[r2SCAN] amorphous In-Ga-Zn oxide (In:Ga:Zn = 1:3:6), O atom (bonded to 1 Ga and 2 Zn; 3.70 Å from the defect) at an O vacancy holding two H (charge +2; as one H on metal and a hydroxyl; the missing O was bonded to 1 In, 1 Ga and 2 Zn; nearest metals Ga at 1.9 Å, Zn at 2.0 Å, Zn at 2.2 Å, In at 3.1 Å and Ga at 3.5 Å) (remark: such values missed their lab check; a learned potential made the glass): ¹⁷O quadrupolar coupling constant C_Q = 4.09 MHz, electric field gradient asymmetry parameter = 0.40